Simulation summary

Crystal, Space group, Case, Method, Result, experimental value
Ta3S, Pm-3n, -, r2SCAN, volume 16 Å³/atom, -
Li2CsSb, Fm-3m, -, HSE12, computed band gap 1.4 eV, -
Ta4C2PS, P-6m2, on the lattice of V4C2PS, r2SCAN, resistivity from phonons at 300 K (in the basal plane) 17.30 μΩ cm; resistivity from phonons at 300 K (along c) 20.08 μΩ cm; electron-phonon coupling constant λ 0.767; electrons' mean free path at 300 K 5.992 nm, -
CdIn2GeSbAs3, Cm, -, PET-OMat-S+D3(BJ) (machine-learned potential), bulk modulus 53 GPa, -
V2W, I41/amd, -, SevenNet-0 (machine-learned potential), volume 14 Å³/atom, -
PtCo3N, Pm-3m, -2% (001) biaxial strain, HSE06, magnetic moment 1.2 μB/atom, -
InZrTi, P63/mmc, -, PET-OMat-S (machine-learned potential), lowest optical phonon at the zone centre (negative if imaginary) 59.93 cm⁻¹, -
scheelite-type MoPbO4, -, -, PBEsol, mean lattice thermal conductivity at 300 K 1.346 W/(m K); lattice thermal conductivity across the c axis at 300 K 1.410 W/(m K); lattice thermal conductivity along the c axis at 300 K 1.218 W/(m K); mean lattice thermal conductivity at 300 K with a single isotope of each element 1.349 W/(m K), "thermal conductivity 1.5 W/(m K) (scheelite, single crystal, 298 K), thermal conductivity 1.5 W/(m K) (along c)"
Mg4BeS4Te, R3m, -, HSEsol, computed smallest direct gap 1.842 eV; hole mass (harmonic mean over directions) 0.402 m_e, -
Sc3Al3PNO6, Cm, -, EV93, mean electronic relative permittivity 5.411; long-wavelength refractive index (mean over directions) 2.326, -
SnCs2P2, Ibam, -, MS-PBEl, computed band gap 1.8 eV, -
Ni2ZnCa2, Immm, +0.8% (100) biaxial strain, PBEsol, lowest optical phonon at the zone centre (negative if imaginary) 120.8 cm⁻¹, -